{"compound": "1T-palladium diselenide", "space_group": "P-3m1", "system": "(11-20) facet, d_slab = 3.8 Å", "method": "r2SCAN", "average nearest-neighbour interatomic distance [Å]": 2.380, "extent of the slab's atomic coordinates along the surface normal [Å]": 1.481, "minimum interatomic distance [Å]": 2.353}
{"compound": "Zn2Pt2Ba", "space_group": "I4/mmm", "system": "(100) facet, d_slab = 4.3 Å", "method": "r2SCAN", "average nearest-neighbour interatomic distance [Å]": 2.660, "extent of the slab's atomic coordinates along the surface normal [Å]": 2.369, "minimum interatomic distance [Å]": 2.507}
{"compound": "Au6PdMg", "space_group": "Fmmm", "system": "(110) facet, d_slab = 7.0 Å", "method": "r2SCAN", "average nearest-neighbour interatomic distance [Å]": 2.846, "extent of the slab's atomic coordinates along the surface normal [Å]": 4.788, "minimum interatomic distance [Å]": 2.789}
{"compound": "GaCu2Mn", "space_group": "Fm-3m", "system": "(110) facet, d_slab = 8.3 Å", "method": "PBEsol", "average nearest-neighbour interatomic distance [Å]": 2.514, "extent of the slab's atomic coordinates along the surface normal [Å]": 6.787, "minimum interatomic distance [Å]": 2.500}
{"compound": "MoTi2C3", "space_group": "Pnma", "system": "(001) facet, d_slab = 13.7 Å", "method": "r2SCAN", "average nearest-neighbour interatomic distance [Å]": 2.094, "extent of the slab's atomic coordinates along the surface normal [Å]": 12.37, "minimum interatomic distance [Å]": 1.984}
{"compound": "Ni2MgSi2", "space_group": "I4/mmm", "system": "(100) facet, d_slab = 9.5 Å", "method": "r2SCAN", "average nearest-neighbour interatomic distance [Å]": 2.346, "extent of the slab's atomic coordinates along the surface normal [Å]": 7.998, "minimum interatomic distance [Å]": 2.202}
{"compound": "Y4CSn2", "space_group": "I4/mmm", "system": "(100) facet, d_slab = 7.1 Å", "method": "r2SCAN", "average nearest-neighbour interatomic distance [Å]": 2.658, "extent of the slab's atomic coordinates along the surface normal [Å]": 5.243, "minimum interatomic distance [Å]": 2.375}
{"compound": "In6TiSc5", "space_group": "Immm", "system": "(001) facet, d_slab = 19.9 Å", "method": "r2SCAN", "average nearest-neighbour interatomic distance [Å]": 3.085, "extent of the slab's atomic coordinates along the surface normal [Å]": 17.95, "minimum interatomic distance [Å]": 3.019}
{"compound": "TiRh4Al5", "space_group": "P4/mmm", "system": "(110) surface, 8.3 Å film", "method": "r2SCAN", "average nearest-neighbour interatomic distance [Å]": 2.541, "extent of the slab's atomic coordinates along the surface normal [Å]": 6.449, "minimum interatomic distance [Å]": 2.469}
{"compound": "SnLa2Se5", "space_group": "Pbam", "system": "(100) facet, d_slab = 4.0 Å", "method": "r2SCAN", "average nearest-neighbour interatomic distance [Å]": 2.856, "extent of the slab's atomic coordinates along the surface normal [Å]": 3.361, "minimum interatomic distance [Å]": 2.751}
{"compound": "PtCo", "space_group": "P-3m1", "system": "(10-10) facet, d_slab = 6.9 Å", "method": "PBEsol", "remark": "doubtful: the cells may differ in a second way, such as a distortion that only some of them made, so their differences needn't come from the stated change", "average nearest-neighbour interatomic distance [Å]": 2.465, "extent of the slab's atomic coordinates along the surface normal [Å]": 4.950, "minimum interatomic distance [Å]": 2.352}
{"compound": "Cu2Ag3Co", "space_group": "P3m1", "system": "(11-20) facet, d_slab = 8.2 Å", "method": "r2SCAN", "average nearest-neighbour interatomic distance [Å]": 2.524, "extent of the slab's atomic coordinates along the surface normal [Å]": 7.242, "minimum interatomic distance [Å]": 2.255}